First-principles data

* O6Ti2W (10-10) surface (P-31m), 4.3 Å slab: HSEsol calculated band gap 0.0 eV
* Ag2GaS3 (0 1 0) surface (Cc), 6.0 Å slab: LDA work function 6.2 eV
* Mo6VW5 (Immm), neutral v_{Mo} (next to 1 V and 7 W), 24-atom simulation cell: PBEsol density of states within about 0.4 eV of the Fermi level 0.578 states/eV per atom
* BiIn2Sr (Pmmn): vdW-DF2 calculated band gap 0.0 eV
* HfN5Ti3V (Cm), neutral O_{i}, 30-atom supercell, referenced to the pure elements: r²SCAN+D3(BJ) formation energy 1.2 eV
* La4Pt (I4/m): r²SCAN+D3(BJ)-ATM (remark: doubtful: the average over energy may be far from the value at the Fermi level itself, and can even change the other way) density of states within about 0.4 eV of the Fermi level 1.193 states/eV per atom
* Y3LuSc4In4O2 (Amm2): PBEsol (remark: doubtful: it relaxed to a cell whose proportions differ from the given one's by over 8%) formation energy -1.3 eV per atom
* Cu3N (Pm-3m), Hf substituting for Cu, 1 in 24: optB86b-vdW (remark: doubtful: it includes the strain energy of another functional's geometry) substitution energy -0.3 eV